Simulation summary

When an In atom (bonded to 6 O at 2.07 to 2.34 Å) in amorphous In-Ga-Zn oxide (In:Ga:Zn = 3:1:1) (defect-free, quenched sample 6) is calculated with LAK on r2SCAN geometries (remark: such values missed their lab check, which had only other elements; a learned potential made the glass), the quadrupole coupling C_Q of ¹¹⁵In is -231 MHz.
When niobium at the coincidence-lattice interface between Ru(0001) and the O-terminated (0001) face of α-quartz SiO$_2$ (0.82 nm² of interface per solute atom, surface cell ratio 13:4, relative rotation 13.9°, residual SiO$_2$ strain -0.9% / -0.9%) is calculated with r²SCAN (remark: not checked against measurements; an idealized interface, with no sites tried inside the SiO2; may depend strongly on the coverage; the fracture surfaces are metastable; the bare oxygen-rich face may have a lower form), the free-surface segregation energy from a substitutional site in bulk Ru (negative if bound) (solute on the Ru fracture surface) is -0.47 eV.
We ran r2SCAN+rVV10 on rescaled PBEsol geometries on the open [1$\bar{1}$00] step on the (0001) surface of cobalt in P6$_3$/mmc, #194 (not reconstructed, height of one monolayer) (remark: not checked against measurements; not resolved from the numerical error) and found that its step-step repulsion coefficient A (in an energy per length of A/w² for terraces of width w) is 37 meV Å.
We ran r2SCAN molecular dynamics on a recoiling In atom in InGaAs2 (CuAu-ordered zinc blende structure, bonded to 4 As, 144-atom cell at 0 K, kicked along [1 0.68 -0.52], 62° from pointing at a bonded neighbour, on a line that passes 1.3 Å from the As atom 4.7 Å ahead) and found that its greatest kinetic energy of any other atom (after a recoil of 6.91 eV) is 2.3 eV, its greatest kinetic energy of any other atom (after a recoil of 8.29 eV) is 2.0 eV, its greatest kinetic energy of any other atom (after a recoil of 9.95 eV) is 0.7 eV, its greatest kinetic energy of any other atom (after a recoil of 10.9 eV) is 0.8 eV and its greatest kinetic energy of any other atom (after a recoil of 11.9 eV) is 0.9 eV.
We ran HSE06-D3(BJ)//r2SCAN+rVV10 on the etch step (*O)SiF3 + Cl2(g) → *OCl + SiClF3(g) (Cl2 breaking the last Si-O back bond; once the site has reacted with 1 HF) on amorphous SiO2 with 4.1 OH per nm² (at the Si that starts bonded to F at 1.56, F at 1.57, F at 1.58 and O at 1.59 Å, whose 1.59 Å bond breaks, 1.45 nm² cell) (remark: r2SCAN+rVV10 missed its lab check on barriers; a lower path may exist; one patch of a glass that a learned potential made; one site of one small amorphous model; the surface is metastable, as it has a lower form) and found that its activation barrier (from the adsorbed state) is 3.74 eV, its transition-state energy (relative to the separated reactants) is 3.39 eV, its reverse barrier (from the adsorbed products) is 2.26 eV and its overall barrier (largest rise from any state to a later one, desorption included) is 3.74 eV.
We ran rev-vdW-DF2 on solid Nb(C9H18N)4 (C9H18N has SMILES CC(C)(C)C(=[N-])C(C)(C)C) (molecular crystal, space group Pnna, 4 formula units per primitive cell) and found that its density is 1.115 g/cm³, its shortest lattice constant is 15.183 Å, its middle lattice constant is 15.538 Å and its longest lattice constant is 16.516 Å.
We ran optB86b-vdW on r2SCAN geometries on substitutional Cd on the Al site in purple plague in Fm$\bar{3}$m, #225 (Δμ$_i$ ≤ 0 and vacancy E$_f$ ≥ 0 as the only bounds on the rich limits, no limits from other compounds) (remark: not checked against measurements) and found that its solution energy (Au-rich, Cd from bulk Cd) is 0.07 eV and its solution energy (Al-rich, Cd from bulk Cd) is 0.73 eV.
When the aqueous cleavage of the Si-O bond of Si-OH at a corner of the cube Si8O12, whose other corners bear H (a cluster model of SiO2) by H3PO4 (3 additional explicit water molecules, 1 M etchant, associative pathway, not the lowest path found) is calculated with ωB97M-V/SMD//B3LYP-D4 (remark: this method missed its lab check), the Gibbs energy barrier at 25 °C (largest rise from the reactants or any minimum reached first) is 81.3 kJ/mol.